Computed values

crystal, space group, case, theory, result
yavapaiite-type BaGeP2O8, C2/m, -, DFT (PBEsol), length of lattice vector a 7.991 Å; lattice parameter b 5.100 Å; lattice constant c 7.724 Å; volumetric mass density 4.235 g/cm3; average nearest-neighbor distance 1.668 Å; β angle of the conventional unit cell 94.97 degrees
cesium lead iodide, Pm-3m, on the lattice of CsPbBr3, r2SCAN meta-GGA, hole eff. mass (directional harmonic avg.) 0.060 m0
Ni2PdRuGe4, Pm, -, DFT (PBE), shortest Ru–X distance (X in the first shell) 2.390 Å; maximum first-shell bond length around ruthenium 2.568 Å
Cd2NF, R-3m, +0.5% uniaxial strain along [0001], DFT (PBEsol), length of lattice vector a 3.435 Å; lattice constant c 16.61 Å; volumetric mass density 7.568 g/cm3; average nearest-neighbor distance 2.364 Å; shortest F–X distance (X in the first shell) 2.547 Å; maximum first-shell bond length around fluorine 2.547 Å